Calculated properties

r²SCAN+D4 run on ScCl₃ (scandium chloride) (space group R3̄) finished: lattice constant a = 6.372 Å, cell length c = 17.803 Å; vs experiment: a = 6.39, c = 17.82 Å (DO5)
HSE run on B2 LaMg finished: E_f = -0.17 eV/atom; vs experiment: formation enthalpy -24.3 kJ/mol (β-brass type, 292 K)
vdW-DF2 run on TlPbI₃ (thallium lead iodide) (space group Cmcm) finished: E_f = -0.75 eV/atom
revPBE run on Mn15Si26 (space group I-42d) finished: total magnetic moment per atom = 0.02 Bohr magnetons per atom